Q: What does r2SCAN meta-GGA give for Y2NbB6 (space group P6/mmm)?
A: The N_4d(EF) of Y in states/(eV·Y atom) is 0.39, the N_4d(EF) of Nb in states/(eV·Nb atom) is 0.43 and the N_2p(EF) of B in states/(eV·B atom) is 0.098.

Q: What does r2SCAN+U shifted to the HSE06 gap give for vanadium dioxide (VO2) (space group Pnma, no. 62)?
A: The theoretical E_onset − Eg is 0.25 eV, the photon energy at which the direct absorption coefficient reaches 10 μm⁻¹ is 2.75 eV, the optical absorption coefficient for vertical transitions at a wavelength of 589 nm is 0.00 per μm and the ideal solar cell efficiency for a 0.5 μm thick absorber with direct absorption only is 10.8 %.

Q: What does r2SCAN meta-GGA give for Zr2Ga2Al (space group C2/m, no. 12)?
A: The bare Drude plasma energy is 3.20 eV, the smallest principal Drude plasma energy ħω_p is 2.48 eV, the lowest bulk plasmon energy is 15.94 eV, the fraction of incident sunlight absorbed by an opaque specimen is 47 %, the luminous transmittance of a 10 nm thick film is 24 % and the hyperbolic window width is 0.00 eV.

Task: estimate the r2SCAN meta-GGA result for ZrPt (space group Cmcm).
Answer: mean atoms-in-molecules (AIM) charge on Zr 1.80 e and mean atoms-in-molecules (AIM) charge on Pt -1.80 e

Task: estimate the r2SCAN+rVV10 result for CsCoNpSe3 (space group Cmcm, no. 63).
Answer: electric field gradient Vzz at Cs 6.18 ×10²¹ V/m², EFG asymmetry parameter η at the Cs site 0.68, absolute value of the nuclear quadrupole coupling constant of cesium 0.513 MHz, highest-frequency Cs NQR line 0.104 MHz, electric field gradient Vzz at Co 2.52 ×10²¹ V/m² and EFG asymmetry parameter η at the Co site 0.62

Task: estimate the r2SCAN meta-GGA result for MgAu3Zn (space group P2_1/m, no. 11).
Answer: ωp 7.05 eV, rms electron group velocity at EF 11.6 ×10⁵ m/s, ρ·λ 11.8 ×10⁻¹⁶ Ω m², lowest Drude plasma frequency 5.99 eV, plasma frequency along the direction where it is highest 7.74 eV and best-axis ρλ 9.92 ×10⁻¹⁶ Ω m²

Q: What does r2SCAN meta-GGA give for Ag2Au4In (space group I4/mmm)?
A: The lightness in the CIE L*a*b* color space is 92, the a* coordinate in CIELAB color space is -4, the CIE b* is 15 and the C*ab is 15.

Task: estimate the r2SCAN+rVV10 result for Cu3TiTe4 (space group P-43m).
Answer: reflection dip wavelength λ_dip 430 nm and reflectivity at the dip 32 %

Q: What does r2SCAN meta-GGA give for orthorhombic MgSiN2 (space group Pna21)?
A: The electron effective mass m* is 0.37 m0.

Task: estimate the r2SCAN meta-GGA result for YRh5Sn2 (space group Immm, no. 71).
Answer: mean atomic volume 18.1 Å³/atom

Task: estimate the r2SCAN meta-GGA result for Ti4AuZn5 (space group C2/m, no. 12).
Answer: DOS at the Fermi level 0.59 per eV per atom

Task: estimate the r2SCAN+U shifted to the HSE06 gap result for Sr3V2O6 (space group P-1, no. 2).
Answer: long-wavelength limit of the optical refractive index n∞ 2.04, clamped-ion dielectric permittivity ε(∞) 4.17, optical constant n at 589 nm 2.13, optical anisotropy Δn in the long-wavelength limit 0.239, Δn(589 nm) 0.360 and photon energy at which the direct absorption coefficient reaches 1 μm⁻¹ 2.62 eV

Q: What does r2SCAN+rVV10 give for RbAg7Br12 (space group Im-3)?
A: The Br local moment is 0.05 μ_B.

Q: What does r2SCAN meta-GGA give for Cu3SnSeS3 (space group Cm, no. 8)?
A: The mean atomic volume is 19.9 Å³/atom.

Task: estimate the r2SCAN meta-GGA result for FePd3 (space group Pmmn, no. 59).
Answer: mean atomic volume 14.4 Å³/atom

Q: What does r2SCAN+rVV10 give for In2BiSe (space group I41/amd)?
A: The DOS at the Fermi level is 0.28 per eV per atom.

Task: estimate the r2SCAN meta-GGA result for ScCoIn (space group Cmcm, no. 63).
Answer: mean atoms-in-molecules (AIM) charge on Sc 1.41 e, mean atoms-in-molecules (AIM) charge on Co -0.80 e and mean atoms-in-molecules (AIM) charge on In -0.61 e

Task: estimate the r2SCAN+rVV10 result for AgAlBrCl3 (space group P1, no. 1).
Answer: mean atoms-in-molecules (AIM) charge on Ag 0.57 e, mean atoms-in-molecules (AIM) charge on Al 2.43 e, mean atoms-in-molecules (AIM) charge on Br -0.69 e and mean atoms-in-molecules (AIM) charge on Cl -0.77 e

Q: What does r2SCAN meta-GGA give for RuZn15 (space group P-6m2, no. 187)?
A: The imaginary part of the dielectric constant due to interband transitions at 3 eV is 23 and the imaginary part of the dielectric constant due to interband transitions at 5 eV is 4.2.

Q: What does r2SCAN meta-GGA give for CuInTeO6 (space group P4_2nm, no. 102)?
A: The bulk elastic modulus is 180 GPa.

Q: What does r2SCAN + spin-orbit coupling give for Ca6Te5Se (space group C2/m, no. 12)?
A: The energy separation between the VBM and the split-off band is 0.82 eV, the valence-band spin splitting is 0.00 meV, the valence-band linear Rashba/Dresselhaus spin-splitting coefficient is 0.00 eV Å, the conduction-band spin splitting is 0.00 meV and the conduction band spin splitting parameter αc is 0.00 eV Å.

Task: estimate the r2SCAN+rVV10 result for Rb2Pa2PuSe6 (space group C2/m, no. 12).
Answer: absolute value of the spin moment μS at the Pa site (SOC included) 1.03 μ_B, absolute value of the spin moment μS at the Pu site (SOC included) 4.91 μ_B and net spin moment μS from a spin-orbit calculation 7.69 μB per formula unit

Q: What does r2SCAN + spin-orbit coupling give for SnH6C2OSF2 (space group P-1, no. 2)?
A: The valence-band spin splitting is 0.00 meV, the valence-band linear Rashba/Dresselhaus spin-splitting coefficient is 0.00 eV Å, the conduction-band spin splitting is 0.00 meV and the conduction band spin splitting parameter αc is 0.00 eV Å.

Task: estimate the r2SCAN+rVV10 result for KAgLa2Br8 (space group P2/m).
Answer: shortest Ag–Br bond length 2.81 Å, shortest La–Br bond length 2.89 Å and shortest K–Br bond length 3.17 Å

Task: estimate the HSE06 hybrid DFT result for Bi4O3(BO3)2 (space group P2_1/c, no. 14).
Answer: theoretical minimum direct band gap 4.00 eV, theoretical band gap including spin-orbit coupling 3.53 eV and theoretical lowest direct bandgap including spin-orbit interaction 3.53 eV
In experiments on Bi4O3(BO3)2 (P21/c), the band gap is 3.02 eV.

Task: estimate the r2SCAN meta-GGA result for LaTiP2 (space group R-3m, no. 166).
Answer: ωp 3.92 eV, rms electron group velocity at EF 4.67 ×10⁵ m/s, ρ·λ 15.7 ×10⁻¹⁶ Ω m², lowest Drude plasma frequency 3.81 eV, plasma frequency along the direction where it is highest 4.13 eV and best-axis ρλ 14.0 ×10⁻¹⁶ Ω m²

Task: estimate the r2SCAN meta-GGA result for CaRhIn2 (space group Cmcm, no. 63).
Answer: bulk elastic modulus 71 GPa

Q: What does r2SCAN meta-GGA give for Rh6In3Sn2B2 (space group P-62m, no. 189)?
A: The formation energy per atom is -0.48 eV atom⁻¹.

Q: What does r2SCAN+rVV10 give for CaMo6Te8 (space group R-3, no. 148)?
A: The ρλ figure of merit along the worst transport axis is 128 ×10⁻¹⁶ Ω m².

Q: What does r2SCAN+rVV10 give for KAmSe2 (space group R-3m)?
A: The formation energy per atom is -1.78 eV atom⁻¹.

Task: estimate the r2SCAN meta-GGA result for NiCu5Ga2 (space group Pbam, no. 55).
Answer: DOS at the Fermi level 0.36 per eV per atom

Task: estimate the r2SCAN+rVV10 shifted to the HSE06 gap result for Cs3NbTe2S2 (space group Fmm2, no. 42).
Answer: theoretical E_onset − Eg 0.02 eV, photon energy at which the direct absorption coefficient reaches 10 μm⁻¹ 2.81 eV, optical absorption coefficient for vertical transitions at a wavelength of 589 nm 0.00 per μm and ideal solar cell efficiency for a 0.5 μm thick absorber with direct absorption only 13.2 %